monoclinic Sb3Se4 (#12) was studied in r2SCAN+rVV10, where its ε2^inter(3 eV) equals 17 and its ε2^inter(5 eV) equals 7.1.

orthorhombic MnNi5 (#38) was studied in r2SCAN, where its d ln M/d ln V equals 0.66 and its bulk modulus (K) equals 188 GPa.

Within r2SCAN+U, orthorhombic Ni3O4 (#65) is found to have a calculated hydrostatic deformation potential of the lowest direct gap (dE/d ln V) of 2.76 eV, a d ln M/d ln V of 0.10 and a bulk modulus (K) of 163 GPa.

Within r2SCAN, rhombohedral Tl2VTe3O12 (#166) is found to have a nearest-neighbour Te–O distance of 1.88 Å, a nearest-neighbour V–O distance of 1.91 Å and a nearest-neighbour Tl–O distance of 2.99 Å.

orthorhombic EuPd2Ge (#62) was studied in r2SCAN, where its electron occupation of the 4s subshell per germanium atom equals 1.3, its band center ε_4s − EF of occupied Ge states equals -9.05 eV, its electron occupation of the 4p subshell per germanium atom equals 2.8 and its band center ε_4p − EF of occupied Ge states equals -3.12 eV.

Within r2SCAN, tetragonal Ba2Au3Sn4Bi (#115) is found to have an electron occupation of the 5p subshell per tin atom of 3.0, a band center ε_5p − EF of occupied Sn states of -2.90 eV, an electron occupation of the 6s subshell per bismuth atom of 1.8, a band center ε_6s − EF of occupied Bi states of -11.46 eV, an electron occupation of the 6p subshell per bismuth atom of 3.3 and a band center ε_6p − EF of occupied Bi states of -3.72 eV.

Y3RhIr2In2Sn (Amm2) was studied in r2SCAN, where its wavelength of the reflectance dip equals 610 nm and its dip reflectivity R_dip equals 42 %.

rhombohedral KTl2Rh3F12 (#166) was studied in r2SCAN, where its electric field gradient Vzz at K equals 2.53 ×10²¹ V/m², its ηQ(K) equals 0.00, its magnitude of the K quadrupole coupling constant equals 3.68 MHz, its highest ν_NQR(K) equals 1.84 MHz, its electric field gradient Vzz at Tl equals -13.8 ×10²¹ V/m² and its ηQ(Tl) equals 0.00.

Within r2SCAN, tetragonal TbCo2B2 (#139) is found to have an average interband ε₂ between 800 and 2500 nm of 23.

Within HSE06, monoclinic LiSc2Br6 (#15) is found to have a calculated VBM–CBM gap of 1.45 eV.

triclinic RbCuScBr6 (#1) was studied in HSE06, where its maximum absolute site-projected moment within Cu spheres equals 0.57 μB.

Within r2SCAN, orthorhombic Ta6Mo5Pd (#71) is found to have a N(EF) including spin-orbit coupling of 0.46 per eV per atom.

Within r2SCAN+SOC, C20H24Mo2N2O8 (P-1) is found to have a spin splitting of the valence band of 0.00 meV, a spin-splitting coefficient αVB of 0.00 eV Å, an energy separation of the spin-split conduction bands of 0.00 meV and a k-linear conduction-band spin-splitting coefficient of 0.00 eV Å.

La10Sn3Te3 (P-62m) was studied in r2SCAN, where its Curie transition temperature equals 162 K, its mean-field ordering temperature equals 363 K, its TCW equals 363 K and its magnon energy bandwidth equals 383 meV.

Within r2SCAN+U+rVV10, monoclinic InVBr4 (#12) is found to have a mean Bader effective charge QB of In of 1.05 e, a mean Bader effective charge QB of V of 1.38 e and a mean Bader effective charge QB of Br of -0.61 e.

Within r2SCAN, monoclinic La3Pd4Ga7 (#12) is found to have an electron occupation of the 4s subshell per gallium atom of 1.1, a band center ε_4s − EF of occupied Ga states of -6.27 eV, an electron occupation of the 4p subshell per gallium atom of 2.0 and a band center ε_4p − EF of occupied Ga states of -2.84 eV.